- Ta2NbW5 (space group Amm2): SOGGA formation energy -0.09 eV/atom
- TiAl2 (space group Cmmm): SevenNet-0 (machine-learned potential) formation energy -0.47 eV/atom
- trigonal Nb3Si5C8 (space group P3m1): r2SCAN meta-GGA formation energy -0.05 eV/atom
- tetragonal RePd5Si (space group P4/mmm): PET-OMat-S (machine-learned potential) formation energy -0.15 eV/atom
- trigonal CoRu (space group P-3m1): DFT-LDA (remark: doubtful: it includes the strain energy of another functional's geometry) formation energy 0.35 eV/atom
- monoclinic FrAg2CuSe2 (space group C2/m): r2SCAN meta-GGA formation energy -0.51 eV/atom
- tetragonal Cu2CoAl4 (space group P4/mmm): MACE-MPA-0 (machine-learned potential) formation energy -0.28 eV/atom
- orthorhombic Au7AgCuSn3 (space group Imm2): LAK (remark: doubtful: it includes the strain energy of another functional's geometry) formation energy 0.12 eV/atom
- rhombohedral CdAl2SiO6 (space group R3): MACE-MPA-0 (machine-learned potential) formation energy -2.51 eV/atom
- cubic Fe2CoGe (space group F-43m): RPA@PBEsol (remark: doubtful: it includes the strain energy of another functional's geometry) formation energy -0.14 eV/atom
- trigonal CsTlMg2Sb2 (space group P-3m1): MACE-MPA-0 (machine-learned potential) formation energy -0.36 eV/atom
- Ca4ZnCu5Ga2 (space group Amm2): DFT (PBEsol) formation energy -0.25 eV/atom
- Ca2Pt2GaSn3 (space group Cm): optB88-vdW (remark: doubtful: it includes the strain energy of another functional's geometry) formation energy -0.77 eV/atom
- MgCd2ZnTe4 (space group Pmm2): DFT (PBEsol) formation energy -0.49 eV/atom
- Al2Ga2P3As (space group P3m1): r²SCAN+D3(BJ) (remark: doubtful: it includes the strain energy of another functional's geometry) formation energy -0.58 eV/atom
- orthorhombic Nb3V (space group Cmcm): SevenNet-0 (machine-learned potential) formation energy 0.06 eV/atom
- hexagonal Ba2NiSi3 (space group P-62m): DFT (PBEsol) formation energy -0.55 eV/atom
- rhombohedral Ge3PbC6 (space group R3m): r²SCAN+rVV10 formation energy 0.86 eV/atom
- monoclinic RbKAgP (space group P21/m): DFT (PBEsol) formation energy -0.33 eV/atom
- tetragonal AuCuSb2O2Se2 (space group P-4m2): MACE-MPA-0 (machine-learned potential) formation energy -0.57 eV/atom
- trigonal AlSe2 (space group P-3m1): OFR2 (remark: doubtful: it includes the strain energy of another functional's geometry) formation energy -0.58 eV/atom
- rhombohedral TiCr4Mo2 (space group R-3m): RPA@r²SCAN formation energy -0.01 eV/atom
- cubic Li7Cu (space group Fm-3m): RPA@PBEsol (remark: doubtful: it includes the strain energy of another functional's geometry) formation energy 0.04 eV/atom
- SnWSSe3 (space group Pm): r2SCAN meta-GGA (remark: doubtful: it includes the strain energy of another functional's geometry) formation energy -0.38 eV/atom
- orthorhombic Sr2Cu2CdGe3 (space group Amm2): OFR2 (remark: doubtful: it includes the strain energy of another functional's geometry) formation energy -0.36 eV/atom
- hexagonal Y3FeIn5 (space group P-62m): DFT (PBEsol) (remark: not the ground state) formation energy -0.41 eV/atom
- orthorhombic LaNiGaSi (space group Cmcm): HSE06 hybrid DFT formation energy -0.79 eV/atom
- cubic MoFe3Te4 (space group P-43m): DFT (PBEsol) formation energy 0.12 eV/atom
- Pt5Al6 (space group Immm): MACE-MPA-0 (machine-learned potential) formation energy -0.92 eV/atom
- orthorhombic AgAlS2 (space group Ama2): DFT-LDA formation energy -0.75 eV/atom
- tetragonal CaCrIrGe2 (space group I-4m2): r2SCAN meta-GGA formation energy -0.57 eV/atom
- trigonal Cs3RbK2As2 (space group P3m1): PET-MAD-S 1.6 (machine-learned potential) formation energy -0.44 eV/atom